ThCr2Si2 (I4/mmm) / r²SCAN / shear modulus of elasticity: 78 GPa / tensile modulus: 191 GPa
LiGdO2 (Pnma) / r²SCAN / mass density: 6.30 g/cm³ / E_hull (compound itself excluded from the hull): -1 meV/atom / E_coh: 5.89 eV atom⁻¹
L12 TiZn3 / r²SCAN / formation energy: -0.22 eV atom⁻¹
monoclinic CuV5O12 (C2) / r2SCAN+U, from the elastic constants / longitudinal sound velocity v_l (polycrystalline average): 5.70 km/s / S-wave velocity V_S of the polycrystalline aggregate: 3.04 km/s / elastic Debye temperature: 425 K
orthorhombic Li2PtO2 (Immm) / Boltzmann equation in r2SCAN+rVV10 / wave-like tunneling fraction of the lattice thermal conductivity at 300 K from the Boltzmann transport equation with r2SCAN: 1.88 % / lattice thermal conductivity anisotropy ratio κ_max/κ_min at 300 K (BTE, r2SCAN): 3.41 / smallest eigenvalue of the κ_L tensor at 300 K (r2SCAN-BTE): 8.32 W/m·K / average frequency-normalised phonon linewidth at 300 K (Boltzmann transport, r2SCAN): 3.31 % / average lattice thermal conductivity at 300 K from the Boltzmann transport equation with r2SCAN: 15.45 W/m·K
monoclinic Sc2GeO5 (C2/c) / HSE06 / formation energy: -2.97 eV atom⁻¹
orthorhombic silver sulfide (Ag2S) (Cmcm) / Boltzmann equation in r2SCAN / mean relative phonon linewidth at 300 K (r2SCAN): 48.3 %
tetragonal RbLiMnTe2 (I-4m2) / r2SCAN+rVV10 / mean atomic volume: 30.1 A^3/atom
monoclinic SrCoRuO5 (P21/c) / r²SCAN / maximum local moment m_max: 1.64 μB / magnetization: 0.00 T / energy advantage of parallel spin alignment over the best alternative arrangement: -15 meV per magnetic atom
cubic neptunium sesquicarbide (Np2C3) (I-43d) / r²SCAN / magnetic moment per atom: 0.00 μB per atom; vs observed: saturation moment per atom 0.32 μB (Pu2C3 type)
orthorhombic Sc3InO6 (Cmc21) / DD-r2SCANH with spin-orbit coupling / computed electronic band gap: 5.14 eV
monoclinic K2CeMnO4 (P2/c), temperature: 300 / Boltzmann equation in r2SCAN+U (remark: without scattering by spins) / mean phonon thermal conductivity κ_ph at 300 K calculated using r2SCAN with a Hubbard U correction: 1.72 W/m·K / lattice thermal conductivity along the least conductive direction at 300 K (BTE, r2SCAN+U): 1.54 W/m·K / lattice thermal conductivity anisotropy κ_max/κ_min at 300 K (r2SCAN+U, BTE): 1.26
orthorhombic CsBeSbSe3 (Cmc21) / AMSET (on HSE06's bands) / μ_n (photodiode): 34.0 cm² V⁻¹ s⁻¹ / photodiode hole mobility μ_h: 7.1 cm² V⁻¹ s⁻¹
monoclinic ScNi3Zn9 (C2/m) / r²SCAN / formation energy: -0.27 eV atom⁻¹
RbMoBr3Cl3 (Cm) / r2SCAN+U+rVV10 with independent particles and r2SCAN+U+rVV10's gap, at long wavelengths / long-wavelength birefringence in the independent-particle approximation: 0.495 / n(0) (IPA): 2.56
rhombohedral PbSnSe2 (R-3m) / r²SCAN / computed smallest valence-to-conduction band separation at the same k-point: 0.10 eV